Calculated properties

crystal  symmetry  case  functional  remark  result  observed
PtRb$_{2}$H$_{6}$  Fm$\bar{3}$m  neutral Pt vacancy, 36-atom cell  HSE06  -  calculated maximum gap around the Fermi energy 3.201 eV; calculated energy gap between occupied and unoccupied states 3.201 eV  -
Cu$_{2}$CaSr$_{2}$  P4/mbm  neutral B interstitial, 30-atom cell, from the pure elements  r²SCAN+D3(BJ)-ATM  -  energy of formation 0.97 eV  -
AlWTa$_{2}$  P4/mmm  -  PBEsol  -  calculated electronic band gap 0.00 eV  -
BiZnBaSb  I4/mmm  -  HSE06  -  density of states within about 0.2 eV of the Fermi energy 0.132 states/eV per atom  -
Al$_{4}$NiRh$_{5}$  P4/mmm  -  HSE06  -  net spin moment 0.19 μ_B/atom  -
AlMnAg$_{2}$S$_{4}$  I$\bar{4}$  -  r²SCAN+rVV10  -  near-E$_{F}$ spin polarization 91.68 %; largest single-site spin moment (m$_{max}$) 4.011 Bohr magnetons  -
Zn$_{4}$AgBa$_{5}$  P4/mmm  (110) slab, 11.3 Å film  PBEsol  -  calculated electronic band gap 0.00 eV  -
Al$_{3}$Ga$_{2}$ScN$_{6}$  P3m1  -  PBEsol  -  calculated maximum gap around the Fermi energy 2.778 eV; calculated energy gap between occupied and unoccupied states 2.778 eV  -
ZnTe  P63mc  (10-10) surface, 3.7 Å film  PBEsol  -  surface formation energy 0.28 J m⁻²  ZnTe (F-43m): surface energy 0.56 J/m² ((110) face, fracture energy, fracture experiments)
Sn$_{3}$Ti$_{2}$SSe$_{9}$  P1  neutral Sn vacancy (site 2 of 3), 30-atom cell  rVV10  -  density of states within about 0.4 eV of the Fermi energy 0.424 states/eV per atom  -
Ba2Cu3O5  Cmmm  neutral Cu vacancy (site 2 of 2), 50-atom cell  BLYP  -  density of states within about 0.4 eV of the Fermi energy 0.332 states/eV per atom  -
NbSe$_{2}$Br$_{2}$  C2/m  -  rVV10  -  formation energy per atom -0.89 eV per atom  -
RhKCs$_{2}$Cl$_{6}$  Fm$\bar{3}$m  neutral Cl vacancy, 40-atom cell, from the pure elements  HSE06  doubtful: it includes the strain energy of another functional's geometry  energy of formation 2.00 eV  -
RbH$_{3}$O$_{2}$  Cmc2$_{1}$  Na dopant on a Rb site, 1 in 6  evGW0@r²SCAN  -  calculated maximum gap around the Fermi energy 7.270 eV; calculated energy gap between occupied and unoccupied states 7.270 eV  -
Fe$_{2}$RuCa$_{3}$O$_{9}$  P$\bar{3}$m1  -  HSEsol  -  net spin moment 0.80 μ_B/atom  -
Pd$_{7}$V$_{5}$  C2/m  (110) slab, 10.3 Å film  r2SCAN  -  mean NN distance 2.492 Å; geometric slab thickness excluding atomic radii 9.361 Å; separation of the closest pair of atoms 2.311 Å  -
Co$_{2}$Fe$_{3}$Mn$_{2}$  -  (110)-oriented film, about 11 Å thick (on the ordered crystal's own axes)  EV93  -  calculated electronic band gap 0.00 eV  -
Ga$_{6}$ZnHf  P4/mmm  neutral Ga-on-Hf antisite, 32-atom cell, from the pure elements  PBEsol  -  energy of formation 2.09 eV  -
LaAu7Zn5  C2  neutral Au vacancy (next to 6 Au, 2 La and 4 Zn), 26-atom cell  r2SCAN  -  density of states within about 0.4 eV of the Fermi energy 0.348 states/eV per atom  -
InNiY  P31m  Hf dopant on an Y site, 1 in 9  rev-vdW-DF2  -  density of states within about 0.4 eV of the Fermi energy 0.692 states/eV per atom  -
Pd$_{6}$BaSb$_{4}$  P$\bar{6}$m2  Cd dopant on a Sb site (9-fold site), 1 in 12  PBEsol  -  energy of substitution 0.65 eV  -
SnMn$_{2}$F$_{6}$  P$\bar{3}$1m  neutral F vacancy, 27-atom cell, from the pure elements  HSE06  -  energy of formation 5.24 eV  -
Tl$_{2}$Na$_{3}$Br$_{5}$  C2/m  (100) slab, 12.6 Å film  r2SCAN  -  surface formation energy 0.23 J m⁻²  -
Cd2ZnSe3  P31m  (10-10) surface, 6.3 Å film  r2SCAN  -  valence band maximum below the vacuum level 6.18 eV  -
AlIr$_{6}$Nb$_{2}$Si$_{3}$  I4mm  -  r2SCAN  doubtful  NbIr$_{3}$Al$_{2}$–NbIr$_{3}$Si$_{2}$ mixing energy (P4/mmm endmembers as reference) -19.68 meV per atom  -
Al$_{3}$In$_{4}$P$_{3}$As$_{4}$  Cm  Ge dopant on an Al site (site 2 of 3), 1 in 9  r²SCAN+D3(BJ)-ATM  doubtful: it includes the strain energy of another functional's geometry  energy of substitution 1.98 eV  -
FeYF$_{6}$  C2/m  (100) slab, 7.9 Å film  SevenNet-0 (machine-learned potential)  -  surface formation energy 0.87 J m⁻²  -
cubic spinel Ge$_{3}$N$_{4}$  -  Ta dopant on a Ge site (4-fold site), 1 in 12  r2SCAN  -  energy of substitution -0.67 eV  -
AlMn$_{2}$O$_{6}$  -  (10$\bar{1}$0)-oriented film, about 8 Å thick (on the ordered crystal's own axes), with Cr for the outermost Mn  r2SCAN  doubtful  net spin moment 0.22 μ_B/atom  -
Bi$_{3}$Pd$_{4}$SrBa$_{2}$  C222  Pb dopant on a Bi site (5-fold site), 1 in 9  r2SCAN  -  energy of substitution 0.30 eV  -
ordered WSe$_{1.5}$Te$_{0.5}$  P2/m  isolated sheet, 1 layer  rVV10  -  CBM effective mass 0.44 m_0  -
Zr5N2  P-1  neutral O interstitial, 28-atom cell, N-rich  r2SCAN  -  energy of formation -5.54 eV  -